| Crystal | Space group | Case | Functional | Remark | Result |
|---|---|---|---|---|---|
| tetragonal YCuOS | P4/nmm | - | r2SCAN | - | CBM effective mass 0.36 m_0 |
| rhombohedral Ca2Au3Si | R-3m | on the lattice of Ca2Pd3Si | MACE-MPA-0 (machine-learned potential) | without LO-TO splitting | maximum zone-center phonon frequency (no LO-TO splitting) 274 cm-1 |
| hexagonal InGa | P-6m2 | - | TPSS | - | cell volume per atom 22.6 Å³ per atom |
| tetragonal HfTiN2O | I4mm | - | r²SCAN+rVV10 | - | computed Eg^dir 1.760 eV |
| cubic Ga2Si2O7 | Fd-3m | - | r2SCAN | - | CBM effective mass 0.31 m_0 |
| monoclinic Ba3SrLi3AgAs4 | Cm | - | PET-MAD-S 1.6 (machine-learned potential) | - | transverse acoustic velocity vT in polycrystalline form 2.538 km s⁻¹; Debye temperature from elastic wave velocities 279.7 K |
| Ga5NSb4 | Cm | - | HSE06 | - | computed band gap 0.00 eV |
| Ru3Ir | Pmm2 | - | MS2 | doubtful | mean carrier speed at the Fermi energy 5.517 10⁵ m/s |
| tetragonal Li4NI | P4/nmm | - | r²SCAN+D3(BJ) | - | hole conductivity effective mass (directional harmonic mean) 1.011 m_0 |
| monoclinic Cu3Au2Sn | C2/m | -3% biaxial strain in the (010) plane, other dimensions held | r2SCAN | without LO-TO splitting | maximum zone-center phonon frequency (no LO-TO splitting) 214 cm-1 |
| tetragonal Hf4IrAg | P4/mmm | - | HSEsol | - | density of states within about 0.4 eV of the Fermi energy 0.406 states/eV per atom |
| rhombohedral BaIrNiZn | R3m | - | PBEsol | - | formation energy per atom -0.16 eV atom⁻¹ |
| tetragonal Zn5Cu4 | I4/mmm | at 8 GPa | r²SCAN+D3(BJ) | - | cell volume per atom 11.7 Å³ per atom |
| tetragonal CaCd2GeSi | I4mm | on the lattice of CaAg2GeSi | LDA | - | computed band gap 0.00 eV |
| hexagonal Zr4AlAsN2 | P-6m2 | - | PBEsol | without LO-TO splitting | maximum zone-center phonon frequency (no LO-TO splitting) 504 cm-1 |
| K3AgAu2Cl6 | C2/m | - | PBEsol | - | CBM effective mass 0.66 m_0 |